Simulation summary

When H1 S1 (Fm$\bar{3}$m) is calculated with PET-OMat-S (machine-learned potential) (remark: doubtful: it includes the strain energy of another functional's geometry), the total energy with respect to the P41212 structure is 1225 meV atom⁻¹.
We ran PET-OMAD-S (machine-learned potential) on Hf2Ti2VN5 (R-3m) (-4.5% uniaxial strain along [11-20]) and found that its average volume per atom is 9.8 Å3/atom.
We ran PET-OMat-S (machine-learned potential) on TaV5N6 (P-6m2) and found that its bulk elastic modulus is 345 GPa.
When thortveitite-type Ca$_2$As$_2$O$_7$ is calculated with PBEsol, the average volume per atom is 14.5 Å3/atom.
We ran PBEsol on Pt3 Ru7 (Amm2) and found that its calculated E$_g$ is 0.00 eV.
We ran r²SCAN on ordered GaP$_{0.75}$Sb$_{0.25}$ (R3m) and found that its ΔH$_f$ is -0.38 eV/atom.
We ran PBE+U on Ba2 Ni1 O6 V1 (Fm$\bar{3}$m) and found that its average volume per atom is 13.0 Å3/atom.
As measured, O3 W1 (monoclinic, P21/c) has a band gap of 2.8 eV. We ran RPBE on O3 W1 (Pbca) and found that its calculated E$_g$ is 1.43 eV.
When Al (Fm-3m) (at 1.5 GPa) is calculated with r²SCAN+D4, the DOS within ~0.2 eV of E$_F$ is 0.337 states/eV per atom and the ⟨v$_F$⟩ is 15.45 10⁵ m/s.
We ran PBE on rocksalt CdO (at p = 12 GPa) (remark: doubtful) and found that its DOS within ~0.2 eV of E$_F$ is 0.035 states/eV per atom.
When a sheet of Sn1 Te1 is calculated with PBEsol, the electron affinity (EA) is 4.18 eV.
When V2F (Fmmm) is calculated with PET-MAD-S 1.6 (machine-learned potential), the average volume per atom is 12.1 Å3/atom.